ωB97X-D3(BJ) predicts that the transition state for conversion of NbF2I3 and HI into NbFI4 and HF by homogeneous vapor-phase protonolysis (singlet path) has a magnitude of the imaginary wavenumber of 855 cm^-1 and a sum of Hirshfeld charges on the atoms of the first reactant of -0.04 e.